Simulation summary

trigonal Th$_2$NAsO (space group P3m1) by DFT (r2SCAN) -> lattice constant a 4.058 Å, lattice constant c 6.993 Å, density 9.475 g/cm³, mean distance to the nearest neighbour 2.509 Å